compound; case; method; remark; midgap formation energy [eV]; equilibrium charge state for a mid-gap Fermi level [e]
2H-tungsten(IV) selenide; point defect Pt_W, with the pure elements as reservoirs; r2SCAN+rVV10 with HSE06 band edges; not checked against measurements; 3.60; 0.00